First-principles data

According to PBEsol on HSE06 geometries, the B–Be complex (B_{Ga}–Beᵢ) in hexagonal GaN (charge +1, spin 1/2, about Cs symmetry, nucleus: Ga with 4 N at 1.94 to 2.04 Å, 3.29 Å from the atom with the most spin) (remark: this charge is never the stable one; the isotropic part lacks core polarization) has an isotropic ⁶⁹Ga hyperfine coupling a of 376 MHz and an axial ⁶⁹Ga hyperfine coupling b (A∥ = a + 2b) of 9.99 MHz.